DFT results

Ba3Co4Ge16 (space group I4/mmm)
functional: GGA-PBE
lattice parameter a: 6.411 Å
lattice constant c: 22.46 Å

tetragonal sodium peroxide (space group P4₂/mmc, no. 131)
functional: DFT-LDA
remark: doubtful: the k-mesh, or the interpolation on it, may be too coarse
wavenumber of the lowest-lying optical phonon at the Brillouin zone centre (negative if imaginary): 128.0 cm^-1

tetragonal CdHg₃Cl₈ (cadmium mercury chloride) (space group P4̄2m, no. 111)
functional: HSE06@PBE
theoretical min. direct gap: 3.098 eV

orthorhombic LuSc₂N₃ (lutetium scandium nitride) (space group Immm, no. 71), uniaxially strained by +2.4% along [001], zero transverse strain
functional: GGA-PBE
remark: without LO-TO splitting
ω_max(Γ): 520 cm^-1

tetragonal calcium ruthenium trioxide (space group I4/mcm, no. 140)
functional: r2SCAN+rVV10
DOS within ~0.2 eV of EF: 0.302 states/eV per atom
DOS spin polarization near EF: -96.87 %
largest single-site spin moment (m_max): 1.464 Bohr magnetons

orthorhombic WMo intermetallic (space group Cmmm, no. 65)
functional: DFT-LDA
DOS within ~0.2 eV of EF: 0.547 states/eV per atom
mean magnitude of the group velocity on the Fermi surface: 7.903 10⁵ m/s

CuSnO₂ (copper tin oxide), ultrathin sheet, in-plane εxx = εyy = -1.5%
functional: GGA-PBEsol
remark: doubtful
DOS within ~0.2 eV of EF: 0.225 states/eV per atom

rhombohedral Si₅Ge₄Sn (space group R3m, no. 160), at 4 GPa
functional: LAK
cell volume per atom: 22.2 Å³/atom

tetragonal IrRhNiAl₃ intermetallic (space group P4mm, no. 99)
functional: PET-OMat-S (machine-learned potential)
compression modulus: 190 GPa

trigonal HgZnSe₂ (mercury zinc selenide) (space group P3m1, no. 156), cell parameters taken from HgZnS₂
functional: GGA-PBEsol
remark: doubtful: the gap is so narrow that the bands may be crossed or inverted
theoretical energy gap: 0.10 eV

trigonal Ge₃C (space group P3m1, no. 156), +2.4% biaxial strain in (101̄0), no Poisson relaxation
functional: GFN1-xTB (tight binding)
DOS within ~0.2 eV of EF: 0.094 states/eV per atom
strain energy: 14.22 meV/atom
mean in-plane stress σ∥ (positive = tensile): 4.746 GPa

monoclinic ZrHf₃O₈ (zirconium hafnium oxide) (space group Cm, no. 8)
functional: SevenNet-l3i5 (machine-learned potential)
wavenumber of the lowest-lying optical phonon at the Brillouin zone centre (negative if imaginary): 79.90 cm^-1

RuFe2Pt (space group P4/mmm)
functional: SCAN
remark: not the ground state
net magnetic moment μ: 2.14 μB per atom

monoclinic FeCo₃Ni intermetallic (space group Cm, no. 8), -1.5% (001) biaxial strain
functional: GGA-PBEsol
cell volume per atom: 10.4 Å³/atom

hexagonal LuLaRu₆Si₄ (lutetium lanthanum ruthenium silicide) (space group P6/mmm, no. 191), -1% (0001) biaxial strain
functional: r²SCAN
theoretical energy gap: 0.00 eV

monoclinic TaNbNi₂Al₄ intermetallic (space group Cm, no. 8), at 5 GPa
functional: GGA-PBEsol
maximum distance from Ta to its first-shell neighbors: 2.776 Å
volume strain εV: -3.023 %

rhombohedral BST50 (space group R3m, no. 160), +2% (0001) biaxial strain
functional: GGA-PBEsol
perpendicular strain ε⊥ along the (0001) normal: -0.726 %

orthorhombic Ag₂PbPBr (space group Cmmm, no. 65)
functional: DFT-LDA
remark: without LO-TO splitting
ω_max(Γ): 338 cm^-1

Sr4Bi2O (space group I4/mmm)
functional: SevenNet-0 (machine-learned potential)
Hill shear modulus: 13.29 GPa
VRH Young's modulus: 35.39 GPa
c11: 53.48 GPa
c12: 24.00 GPa
c13: 25.46 GPa
c33: 57.54 GPa

trigonal AlGa₃N₄ (aluminum gallium nitride) (space group P3m1, no. 156), -1.5% uniaxial deformation along [112̄0]
functional: PET-OMAD-S (machine-learned potential)
remark: without LO-TO splitting
ω_max(Γ): 751 cm^-1

cubic Nb₆GaSn intermetallic (space group Pm3̄, no. 200)
functional: MACE-MPA-0 (machine-learned potential)
formation energy: -0.19 eV per atom

tetragonal Sr₂SnNbO₆ (strontium tin niobium oxide) (space group P4/mmm, no. 123)
functional: r²SCAN
formation energy: -2.78 eV per atom

θ-Ga₂Cu
functional: rSCAN
remark: doubtful: it includes the strain energy of another functional's geometry
formation energy: 0.04 eV per atom

Sr2ZrTiO6 (space group P4mm)
functional: rigid-ion Morse (force field)
total energy with respect to the Amm2 structure: 0.00 meV/atom

Ge2SeTe (space group R-3m)
functional: MS2
cell volume per atom: 23.5 Å³/atom

tetragonal SrZrO3 (space group I4/mcm), +0.8% uniaxial strain along [001]
functional: BLYP
remark: doubtful
hole effective mass (harmonic mean over directions): 2.442 m_e

monoclinic WMoGe₂Si₂ (space group Cm, no. 8), -3% (010) biaxial strain
functional: SevenNet-l3i5 (machine-learned potential)
cell volume per atom: 14.2 Å³/atom

tetragonal Ba₂TaSnO₆ (barium tantalum tin oxide) (space group P4/mmm, no. 123), +2.4% (001) biaxial strain
functional: GGA-PBEsol
DOS within ~0.2 eV of EF: 0.101 states/eV per atom
strain energy: 15.76 meV/atom
mean in-plane stress σ∥ (positive = tensile): 7.170 GPa

TiCo2 (space group P63/mmc)
functional: GGA-PBEsol
formation energy: -0.32 eV per atom

α-titanium aluminum carbide 312
functional: GGA-PBEsol
cell volume per atom: 12.4 Å³/atom

MnPTe3, sheet, -3% biaxial strain in its plane
functional: DFT-LDA
remark: doubtful
strain energy: 19.90 meV/atom

wurtzite SiGe (space group P6₃mc, no. 186)
functional: GGA-PBEsol
Hill shear modulus: 55.89 GPa
VRH Young's modulus: 136.4 GPa
total energy with respect to the Imm2 structure: 21.34 meV/atom
polycrystalline Poisson's ratio ν (Hill average): 0.220
Vickers hardness HV from an empirical formula: 8.439 GPa